At the PET-OMAD-S (machine-learned potential) level, copper selenide (CuSe) (space group P63/mmc) (remark: doubtful: it includes the strain energy of another functional's geometry) shows a total-energy difference E − E_Cmcm of 14.37 meV per atom.
According to rigid-ion Morse (force field), cubic CaTiO3 (space group Pm-3m) (starting from the Pm-3m structure) has a total-energy difference E − E_Cmcm of 24.48 meV per atom.
According to MACE-MPA-0 (machine-learned potential), rocksalt PbSe (space group Fm-3m) (initially in the B1 phase) (remark: doubtful: it includes the strain energy of another functional's geometry) has a total-energy difference E − E_Cmcm of -58.26 meV per atom.
According to LDA (VWN), thallium iodide (TlI) (space group P63/mmc) (remark: doubtful: it includes the strain energy of another functional's geometry) has a total-energy difference E − E_Cmcm of 104.1 meV per atom.